First-principles data

5-atom niobium cluster on the bare (001) face of β-Mo2N, lowest form found, unreacted with the surface / DFT-PBEsol (remark: the same calculation in r2SCAN+rVV10 missed its lab check; the program warned about an electronic state) / average energy per atom needed to remove all atoms of the cluster from the surface to vacuum as free atoms: 6.82 eV
adsorbed Sn6 cluster on the basal plane of monolayer 1T-SnS2, lowest form found, unreacted with the surface / DFT-PBEsol (remark: the same calculation in r2SCAN+rVV10 missed its lab check; the program warned about an electronic state) / average energy per atom needed to remove all atoms of the cluster from the surface to vacuum as free atoms: 3.07 eV